1. In2GaSeS3 (P3m1): r2SCAN+D3(BJ) lattice constant a 3.947 Å, lattice constant c 12.79 Å, density 4.566 g/cm³, mean distance to the nearest neighbour 2.453 Å, mean spacing of the layers 12.79 Å